First-principles data

Calculations on PrYO3 in Pnma with r²SCAN (remark: 4f moments left out) yield a net moment of 0.0 μB/atom.

With r²SCAN, we obtain for CuTh3PO5 in P3m1 a net moment of 0.0 μB/atom.

Calculations on SrPd2Tl2 in I4/mmm with r²SCAN yield a net moment of 0.0 μB/atom.

With PBEsol, we obtain for Th3C2As in P-3m1 a net moment of 0.0 μB/atom.

Calculations on Lu5Ir3 in P6_3/mcm with r²SCAN+rVV10 yield a net moment of 0.0 μB/atom.

Calculations on Rb2NiS2 in Immm with r²SCAN+rVV10 yield a net moment of 0.0 μB/atom.

With r²SCAN+rVV10, we obtain for V3Rh in R-3m a net moment of 0.0 μB/atom.

Calculations on Cs2GeBrCl3 in Imm2 with r²SCAN+rVV10 yield a net moment of 0.0 μB/atom.

With HSE06+D3, we obtain for ordered Mg0.5Cd0.5S in P-4m2 a net moment of 0.0 μB/atom.

Calculations on stannite-type Cu2HgSnS4 with r²SCAN yield a net moment of 0.0 μB/atom.

Calculations on TiMoGe in P4/nmm with r²SCAN yield a net moment of 0.0 μB/atom.

Calculations on PdPtP4 in P2/m with r²SCAN+rVV10 yield a net moment of 0.0 μB/atom.

Calculations on cubic double perovskite Sr2CrMoO6 with r²SCAN yield a net moment of 0.2 μB/atom.

With optB86b-vdW, we obtain for SnSiP in P-3m1 a net moment of 0.0 μB/atom.

Calculations on RbSm2CuSe4 in Cmcm with PBEsol (remark: 4f moments left out) yield a net moment of 0.0 μB/atom.

Calculations on potassium tetrachloropalladate in P4/mmm with r²SCAN+rVV10 yield a net moment of 0.0 μB/atom.

With r²SCAN+rVV10, we obtain for LiMgSn in P63/mmc a net moment of 0.0 μB/atom.

With r²SCAN+rVV10, we obtain for Tl2TeBr6 in Fm-3m a net moment of 0.0 μB/atom.

With r²SCAN, we obtain for phosphorus oxynitride in Ima2 a net moment of 0.0 μB/atom.

Calculations on LiTi2Mo in Fm-3m with r²SCAN yield a net moment of 0.0 μB/atom.

With r²SCAN+rVV10, we obtain for huntite-type YAB a net moment of 0.0 μB/atom.

With rev-vdW-DF2, we obtain for joséite-A (Bi4TeS2) a net moment of 0.0 μB/atom.

Calculations on MgTaOs2 in Fm-3m with r²SCAN yield a net moment of 0.0 μB/atom.

Calculations on YAu9 in P4/m with r²SCAN yield a net moment of 0.0 μB/atom.